{"formula": "substitutional F at the O site in amorphous InGaZnO4 quenched at 270 K/ps", "case": "on the oxygen site formerly bound to gallium at 1.87 Å, zinc at 2.03 and 2.05 Å and indium at 2.26 Å", "xc": "HSE", "remark": "a learned potential made the glass; not checked against measurements; one site in one model; may include the glass's own relaxation; includes a lasting rearrangement of the glass", "Fermi level, counted upwards from the conduction band minimum, at which the ion takes two electrons and parts into a neutral O vacancy and a distant ion (charge +1) [eV]": 0.62}